Computed values

crystal  system  method  Cl-Si bond length within the adsorbate [Å]
SiCl4 on Ni/Si-terminated NiSi(111) with 0.6 iPr-dad nm⁻² preadsorbed  1.54 nm² cell, iPr-dad: 1,4-diisopropyl-1,4-diazabutadiene  rev-vdW-DF2  2.04